{"formula": "TaSSe", "sg": "P3m1", "xc": "optB88-vdW", "minimum optical phonon frequency ω_min at the Γ point (imaginary modes negative) [cm-1]": 144.5}
{"formula": "As2Se3", "sg": "R-3m", "xc": "PBE+D3", "minimum optical phonon frequency ω_min at the Γ point (imaginary modes negative) [cm-1]": 65.25}
{"formula": "VCr4N5", "sg": "R-3m, no. 166", "xc": "PET-OMat-S (machine-learned potential)", "minimum optical phonon frequency ω_min at the Γ point (imaginary modes negative) [cm-1]": 93.25}
{"formula": "InPt2YP", "sg": "P4/nmm, no. 129", "xc": "PET-MAD-S 1.6 (machine-learned potential)", "minimum optical phonon frequency ω_min at the Γ point (imaginary modes negative) [cm-1]": -37.20}
{"formula": "SrPbHf2O6", "sg": "P4/mmm", "xc": "MACE-MPA-0 (machine-learned potential)", "minimum optical phonon frequency ω_min at the Γ point (imaginary modes negative) [cm-1]": -89.45}
{"formula": "matlockite PbFCl", "xc": "CHGNet 0.3.0 (machine-learned potential)", "minimum optical phonon frequency ω_min at the Γ point (imaginary modes negative) [cm-1]": 44.48}
{"formula": "Pd4CaBaP4", "sg": "I4/mmm, no. 139", "xc": "PET-OMAD-S (machine-learned potential)", "minimum optical phonon frequency ω_min at the Γ point (imaginary modes negative) [cm-1]": 70.79}
{"formula": "AlGa2Sc3N6", "sg": "Cm, no. 8", "xc": "PET-OMat-S (machine-learned potential)", "minimum optical phonon frequency ω_min at the Γ point (imaginary modes negative) [cm-1]": 114.1}